[GGA-PBEsol] BaGeTl₃ (space group I4mm): E_form = -0.23 eV per atom
[GGA-PBE] MgIrGa2 (space group P42/mnm): E_form = -0.43 eV per atom
[r2SCAN meta-GGA] GaO₂Rb (space group Pbca) (remark: without LO-TO splitting): highest optical phonon frequency at Γ = 802 1/cm
[PBEsol, harmonic] BLiO₅U (space group P1): lowest Γ-point optical phonon frequency (PBEsol, negative if imaginary) = 139 1/cm, PBEsol wavenumber of the highest mode at q = 0 with no LO-TO correction = 1317 1/cm, lowest cell-doubling zone-boundary phonon frequency from PBEsol (imaginary frequencies given as negative) = 41 1/cm, most negative imaginary-mode wavenumber calculated with the PBEsol functional (0 if none) = 0 1/cm, highest phonon frequency calculated with PBEsol = 1417 1/cm, centroid of the PBEsol phonon density of states = 444 1/cm
[phonons alone in PBEsol, at 300 K] CaGa₂Zn₂ (space group I4/mmm): electron mean free path at room temperature = 10.3 nm
[G0W0@r2SCAN (with r2SCAN's spin-orbit coupling added)] B₂O₆Zn₃ (space group C2/c): calculated G0W0+SOC direct band gap = 6.04 eV, calculated energy of the minimum direct gap above Eg in G₀W₀ with SO coupling = 0.28 eV
[r2SCAN meta-GGA] ZnAs2O4 (space group P21/c): mass density = 4.53 g/cm3, energy relative to competing phases = -7 meV per atom, cohesive energy Ec = 4.06 eV per atom [measured: density 4.62 g/cm³ (leiteite, single crystal)]
[r2SCAN meta-GGA] InMgPd (space group Pnma): volume = 18.6 Å³ per atom
[r2SCAN meta-GGA] CaCuZn₄ (space group P6̄m2): mass density = 6.11 g/cm3, energy relative to competing phases = 0 meV per atom, cohesive energy Ec = 2.23 eV per atom, total DOS at the Fermi energy = 0.47 per eV per atom
[r2SCAN+rVV10] Mg(N3)2 (space group P-3m1) (remark: without LO-TO splitting): highest optical phonon frequency at Γ = 2288 1/cm
[r2SCAN, from the optical spectrum] GeTiY (space group P4/nmm): free-carrier plasma energy = 2.79 eV
[r2SCAN meta-GGA] Cs₂F₅In (space group Cmmm): high-frequency dielectric constant = 2.19, min. optical phonon freq. (Γ point) = 23 1/cm, frequency of the highest optical mode at the Γ point (LO–TO splitting included) = 564 1/cm